Computed values

LAK with a full core hole on r²SCAN geometries run on a-InGaZnO4 obtained at a quenching rate of 270 K ps⁻¹, O atom (neighbours Ga at 1.87 Å (which has 4 O), Ga at 1.88 Å (4 O), In at 2.13 Å (4 O)), defect-free, quenched sample 1, 1 eV broadening, energy scale calibrated to ZnO's measured peak (remark: such values missed their lab check; a learned potential made the glass) finished: onset of the O K-edge absorption (where the cross-section reaches 0.25 Mb) = 532.50 eV, centroid of the O K-edge absorption (over 528 to 548 eV) = 538.22 eV, peak energy of the O K-edge absorption (the only peak) = 535.3 eV